Calculated properties

| Crystal | Space group | System | Method | Result |
|---|---|---|---|---|
| LaTeF | #194 | in the unit cell of LaSeF | r²SCAN | mean NN distance 2.690 Å; average of the 12 shortest interatomic distances from the Te site 3.193 Å |
| B2NAs | P-4m2 | at 7.5 GPa | ωB97X | theoretical minimum direct energy gap 5.546 eV |
| Ta3AlC2 | P63/mmc | at 16 GPa | PBEsol | min. optical phonon freq. at Γ (imag. as negative) 55.60 cm⁻¹ |
| Ba$_2$AlSi | #38 | - | LDA | average DOS within approximately ±0.2 eV of the Fermi level 0.869 states/eV per atom; ⟨v$_F$⟩ 2.216 10⁵ m/s |